Computed values

At the r²SCAN+rVV10 level, Bi2IrMg6 (space group Immm, #71) shows an ε″ (interband, 0.5 eV) of 46, an ε″ (interband, 0.75 eV) of 20, an ε″ (interband, 1 eV) of 10, an ε″ (interband, 1.25 eV) of 12, an ε″ (interband, 1.5 eV) of 12 and an ε″ (interband, 2 eV) of 6.4.